Computed values

| compound | symmetry | system | method | energy of substitution [eV] |
|---|---|---|---|---|
| Al$_4$Ga$_3$ZnCa$_2$ | No. 115 | Cu replacing Ga (4-fold site), on 1 of 12 sublattice sites | DFT-PBEsol | -0.09 |